DFT results

HSE run on ilmenite-type ZnSiO₃ finished: calculated largest energy gap near the Fermi level = 5.926 eV, calculated E_LUMO − E_HOMO = 5.926 eV
r²SCAN run on PdSc₃O(100) (I4/mcm), d_slab = 9.0 Å finished: average distance from each atom to its closest neighbor = 2.291 Å, vertical distance between the film's topmost and bottommost nuclei = 8.186 Å, shortest interatomic distance d_min = 2.147 Å
HSE run on Ho2CF2, (11-20) film, about 7 Å thick, with Y for the outermost Ho finished: electron affinity = 1.50 eV
GGA-PBEsol run on MgHfBi, (100) film, about 11 Å thick ({110} on the underlying tetragonal axes), with Al for the outermost Mg finished: average distance from each atom to its closest neighbor = 2.983 Å, thickness between the outermost atoms = 8.987 Å, distance from a substituted site to the nearest host atom in the film = 2.992 Å
GGA-PBEsol run on GaPd₃Ca₂ (R3̄m) finished: D(E) averaged from about 0.4 eV below to about 0.4 eV above EF = 0.382 states/eV per atom, polycrystalline shear modulus in the Voigt-Reuss-Hill approximation = 39.27 GPa, E_VRH = 104.0 GPa, single-crystal elastic constant C11 = 169.2 GPa, single-crystal elastic constant C12 = 58.83 GPa, single-crystal elastic constant C13 = 63.55 GPa
PET-OMat-S (machine-learned potential) run on Ti₅ZrN (Cm) finished: speed of sound (shear waves, polycrystal) = 3.397 km/s, Debye characteristic temperature from elastic data = 444.9 K
SevenNet-0 (machine-learned potential) run on Ge4Si3 (I-4m2), neutral Ge-on-Si antisite (site 2 of 3), 70-atom cell, Si-rich finished: E_form = -0.02 eV
r²SCAN run on RhIrY₂ (Fm3̄m), Pd_Ir center, substitution level 1/8 finished: a-axis length = 6.841 Å, ⟨d⟩ from the doped site to its 8 NNs = 2.993 Å, relative variation of the volume per atom = 0.446 %
GGA-PBEsol run on ZrMn₂CSi (Cmcm), N_C center, substitution level 1/6 finished: D(E) averaged from about 0.4 eV below to about 0.4 eV above EF = 0.695 states/eV per atom, near-EF spin polarization = -5.90 %, net μ_spin per cell = 11.03 μ_B, maximum spin magnetic moment on a single atom = 0.862 μ_B
r²SCAN run on Cu₃YMg₃(0001) (P6₃/m), d_slab = 8.7 Å finished: average distance from each atom to its closest neighbor = 2.586 Å, vertical distance between the film's topmost and bottommost nuclei = 7.205 Å, shortest interatomic distance d_min = 2.418 Å
GGA-PBEsol run on Cu₄Mg₈Ca (C2/m), neutral V_Cu center, 26-atom host supercell finished: D(E) averaged from about 0.4 eV below to about 0.4 eV above EF = 0.457 states/eV per atom
r²SCAN run on Co₄NbZr (F4̄3m) (remark: doubtful) finished: total magnetic moment per atom = 0.84 μ_B/atom
rVV10 run on Mg₂SeBr₂ (C2/m) finished: cell volume per atom = 24.7 Å³ per atom
HSE06+D3(BJ) run on MoNb₂Ta₂Se₁₀ (Cm), Bi_Se center (site 8 of 10), substitution level 1/30 (remark: doubtful: the cells may differ in a second way, such as a distortion that only some of them made, so their differences needn't come from the stated change) finished: D(E) averaged from about 0.4 eV below to about 0.4 eV above EF = 0.354 states/eV per atom
r²SCAN run on Ta₂Zn₃O₈ (C2/c), Sb_Zn center (site 2 of 2), substitution level 1/6 finished: net μ_spin per cell = 1 μ_B, maximum spin magnetic moment on a single atom = 0.150 μ_B
r2SCAN+D3(BJ) run on Ti3Nb2Al2C3 (R3m), neutral C vacancy (site 3 of 3), 40-atom cell finished: D(E) averaged from about 0.4 eV below to about 0.4 eV above EF = 0.406 states/eV per atom
evGW0@r2SCAN run on BSe (Fmm2), sheet, thickness of 2 layers (remark: doubtful: the result may owe much to the strain of another method's geometry) finished: calculated band gap Eg = 3.88 eV
HSE run on GaZn₃Ag₁₂ (P4/mmm), neutral Zn_Ag center (site 1 of 5), 32-atom host supercell finished: D(E) averaged from about 0.4 eV below to about 0.4 eV above EF = 0.268 states/eV per atom
rev-vdW-DF2 run on Ga₂InTe₂Se (Cm) finished: calculated band gap Eg = 0.63 eV
HSE run on Li2CaHfF8 (I-4), neutral F vacancy (next to 1 Li), 24-atom cell finished: calculated largest energy gap near the Fermi level = 6.505 eV, calculated E_LUMO − E_HOMO = 1.773 eV, net μ_spin per cell = 1 μ_B, maximum spin magnetic moment on a single atom = 0.151 μ_B
r²SCAN run on RuCaO₃(112̄0) (R3̄c), d_slab = 5.5 Å (remark: doubtful: the cell isn't fully relaxed) finished: WF = 4.36 eV
GGA-PBEsol run on ordered IrIn₀.₂Ga₀.₈ (P4/mmm) finished: D(E) averaged from about 0.2 eV below to about 0.2 eV above EF = 0.279 states/eV per atom
SevenNet-l3i5 (machine-learned potential) run on NiIr₄Ru₄ (I4/mmm) finished: cell volume per atom = 14.0 Å³ per atom
SCAN run on LaSe₂(100) (Immm), d_slab = 4.3 Å finished: ionization potential (IP) = 5.24 eV